We ran PBE on the InGa$_{3}$As$_{2}$Sb$_{2}$ (11$\bar{2}$0) surface (P3m1, trigonal) (slab thickness = 4.3 Å) and found that its ionization potential is 5.23 eV.